Computed values

Compound  Symmetry  System  Method  Remark  Result
C1 Mo1 W1  #119  -  GGA-PBE  -  elastic constant C33 483.6 GPa; elastic constant C44 152.6 GPa; Poisson's ratio (Hill average) 0.248; longitudinal speed of sound in a polycrystal 6.415 km/s; transverse speed of sound in a polycrystal 3.712 km/s; elastic Debye temperature 529.2 K
ordered AlP₀.₅As₀.₅  #160  neutral V_Al center (next to 1 As and 3 P), 28-atom supercell  GGA-PBEsol  doubtful: the moment doesn't fit the electron count, so bands are partly filled on this k-mesh  calculated widest gap near the Fermi level 1.191 eV; calculated gap between filled and empty levels 0.000 eV
(100)-oriented Ag2 Pd1 surface  #12  film thickness 9.2 Å  GGA-PBE  -  calculated band gap 0.00 eV
Cu2 Se4 Si1 Zn1  #82  Ga_Zn center, substituted fraction x = 1/4  PBEsol+D3  doubtful: it includes the strain energy of another functional's geometry  substitution energy 0.98 eV
In4AlP5  Cm  Ru substituting for In (site 4 of 4), 1 in 12  BLYP  -  calculated gap between filled and empty levels 0.000 eV
Mg3Cd  P63/mmc  -  GGA-PBE  -  density of states at the Fermi level 0.393 states/eV per atom
hcp Pb  P63/mmc  (10-10) surface, 9.0 Å film  GGA-PBEsol  -  mean distance to the nearest neighbour 3.355 Å; distance between the film's outermost nuclei 6.598 Å; shortest distance between two atoms 3.333 Å
(112̄0)-oriented Ni1 Pd1 surface  #166  film thickness 8.1 Å  GGA-PBE  -  mean distance to the nearest neighbour 2.521 Å; distance between the film's outermost nuclei 6.818 Å; shortest distance between two atoms 2.423 Å
(112̄0)-oriented As2 Ga3 Sb1 surface  #156  film thickness 8.4 Å  GGA-PBEsol  doubtful: it includes the strain energy of another functional's geometry  surface energy 0.57 J/m2
Hf1 O4 Sn1  #115  -  GGA-PBEsol  -  mean electron effective mass 0.29 m_e
(010)-oriented ordered Zr₀.₅Ti₀.₅WN surface  #38  film thickness 14.1 Å  PET-MAD-S 1.6 (machine-learned potential)  doubtful: the cells may differ in a second way, such as a distortion that only some of them made, so their differences needn't come from the stated change  surface energy 2.55 J/m2
ordered RuGe₀.₂₅Si₀.₇₅  #146  neutral Ru_Ge center, 32-atom supercell  revTPSS  -  calculated gap between filled and empty levels 0.000 eV